Simulation summary

crystal, space group, case, functional, remark, result, experiment
Ca₅NbN₄F₂, "Amm2, No. 38", "neutral interstitial calcium (Caᵢ), 36 atoms per supercell, pure elements as reference", SCAN+rVV10, doubtful: it includes the strain energy of another functional's geometry, formation energy 1.73 eV, -
Mo₂SSe₂Te, "Cm, No. 8", -, PET-OMat-S+D3(BJ) (machine-learned potential), -, G_Hill 33.05 GPa; E_VRH 82.00 GPa; Poisson's ratio (Voigt–Reuss–Hill average) 0.240, -
Fe₅Co₄Pd, "P4/m, No. 83", -, MACE-MPA-0 (machine-learned potential), -, compression modulus 197 GPa, -
Bi₃AsS₃(010) surface, "P2₁/m, No. 11", slab thickness = 8.2 Å, HISS, -, electron affinity 4.36 eV, -
PtAu(10-10) surface, "P6₃/mmc, No. 194", slab thickness = 12.1 Å, PBEsol, -, density of states N(E) averaged over approximately E_F ± 0.4 eV 0.733 states/eV per atom, -
In₃Ga₂Al₂As₇, "I-4m2, No. 119", "neutral aluminum vacancy defect (v_Al), 28 atoms per supercell, pure elements as reference", vdW-DF-cx, doubtful: it includes the strain energy of another functional's geometry, formation energy 3.34 eV, -
Ga3B5N7As, R3m, "Be substituting for B (site 3 of 5), 5% Be", r²SCAN+D3(BJ), -, density of states N(E) averaged over approximately E_F ± 0.4 eV 0.085 states/eV per atom, -
Zr₈NO₂, "P-3m1, No. 164", -, LDA, doubtful: it includes the strain energy of another functional's geometry, formation energy per atom -1.52 eV per atom, -
WAlO₄, "Cmmm, No. 65", "tantalum substituting for tungsten (Ta_W), substituted fraction x = 1/4", N12, doubtful: the cell's symmetry or starting geometry may have kept it from a lower structure, density of states N(E) averaged over approximately E_F ± 0.4 eV 0.222 states/eV per atom, -
Ba₂Cd₂Sb₃, "C2/m, No. 12", "neutral barium vacancy defect (v_Ba) (6-fold site), 28 atoms per supercell, pure elements as reference", PET-OMat-S (machine-learned potential), -, formation energy 3.26 eV, -
Ca₂ZnSi, "Fm-3m, No. 225", -, optB88-vdW, -, density of states N(E) averaged over approximately E_F ± 0.4 eV 0.301 states/eV per atom, -
Ti4TaRu, C2/m, "(010) surface, 4.5 Å film", r2SCAN, -, surface energy per unit area 2.18 J m-2, -
Y₄GeBi₂Te, "P2/m, No. 10", "neutral bismuth vacancy defect (v_Bi) (site 1 of 2), 32 atoms/cell", r2SCAN, -, average outward displacement of the defect's nearest neighbors -0.043 Å; maximum host-atom displacement 0.062 Å, -
Al2BP2As, I-4m2, "(100) surface, 7.3 Å film", r2SCAN, -, ionisation energy 5.14 eV, -
Ta3NbCr4B8, Cm, -, MACE-MPA-0 (machine-learned potential), -, G_Hill 175.2 GPa; E_VRH 437.3 GPa; highest Gamma-point phonon wavenumber of the calculated cell 731.0 cm^-1; enthalpy of mixing ΔH_mix from the Amm2 end members NbCrB₂ and TaCrB₂ -0.704 meV per atom; Poisson's ratio (Voigt–Reuss–Hill average) 0.248; polycrystalline P-wave velocity 7.354 km s⁻¹, -
Pd₅In₂Ge(100) surface, "Pbam, No. 55", slab thickness = 11.2 Å, r2SCAN, -, surface energy per unit area 1.02 J m-2, -
Y₂Pd₅Si₂, "P4/mmm, No. 123", "neutral yttrium vacancy defect (v_Y) (12-fold site), 36 atoms per supercell, pure elements as reference", HSE06, doubtful: it includes the strain energy of another functional's geometry, formation energy 4.61 eV, -
KAs(001) surface, "P2₁2₁2₁, No. 19", slab thickness = 11.5 Å, HSE06, -, ionisation energy 2.22 eV, -
tetragonal scheelite BiVO₄, "I4₁/a, No. 88", "antimony substituting for vanadium (Sb_V), substituted fraction x = 1/4", PBEsol, -, calculated largest eigenvalue gap in the neighborhood of the Fermi level 2.021 eV; calculated HOMO-LUMO energy gap ΔE_HL 2.021 eV, -
ordered NbMo₃.₅W₂.₅, "Pm, No. 6", -, PBEsol, -, average volume per atom 15.7 Å³ per atom, -
AlSiO3, P-31m, "(10-10) surface, 8.2 Å film", PBEsol, -, calculated band gap 3.66 eV, -
InAl₃N₃P, "P3m1, No. 156", -, r2SCAN, -, lattice constant a 3.379 Å; unit-cell edge length c 11.24 Å, -
monoclinic HfO₂, "P2₁/c, No. 14", "magnesium substituting for hafnium (Mg_Hf), x_Mg = 25%", HSE06, -, calculated largest eigenvalue gap in the neighborhood of the Fermi level 3.235 eV; calculated HOMO-LUMO energy gap ΔE_HL 0.196 eV; net μ_spin per cell 2 μ_B; highest spin moment of any atom 0.646 μ_B, "undoped HfO2 (monoclinic, P21/c): band gap 6.0 eV (approximate)"
Rh4NiSi2, R-3m, "(0001) surface, 13.1 Å film", r2SCAN, -, mean distance to the closest neighbouring atom 2.438 Å; z_max − z_min of the slab's atomic positions 11.47 Å; shortest interatomic distance d_min 2.411 Å, -
MgZrTa₂O₈, "P2, No. 3", "neutral interstitial hydrogen (Hᵢ), 24 atoms per supercell, pure elements as reference", PBEsol, -, formation energy 1.56 eV, -
CaLaAsSe(11-20) surface, "R3m, No. 160", slab thickness = 12.8 Å, HISS, -, electron affinity 2.87 eV, -
LaAgPb(11-20) surface, "P6₃mc, No. 186", slab thickness = 4.9 Å, HSE06, doubtful: it includes the strain energy of another functional's geometry, surface energy per unit area 0.90 J m-2, -
Mg₂AgGeTe₄, "I-42m, No. 121", "neutral interstitial magnesium (Mgᵢ), 32 atoms/cell", r²SCAN+D3(BJ), -, density of states N(E) averaged over approximately E_F ± 0.4 eV 0.158 states/eV per atom, -
Ru₂Al₃(101) surface, "I4/mmm, No. 139", slab thickness = 6.0 Å, PBEsol, -, workfunction 4.09 eV, -
Ni₃CuAl₂, "P4/mmm, No. 123", -, LDA, "doubtful: the average over energy may be far from the value at the Fermi level itself, and can even change the other way", density of states N(E) averaged over approximately E_F ± 0.4 eV 0.468 states/eV per atom, -
KSnF₃, "R-3, No. 148", -, PBEsol, -, formation energy per atom -2.51 eV per atom, -
LiHSe, "Cc, No. 9", "neutral lithium vacancy defect (v_Li), 72 atoms per supercell, pure elements as reference", r2SCAN, doubtful: it includes the strain energy of another functional's geometry, formation energy 3.80 eV, -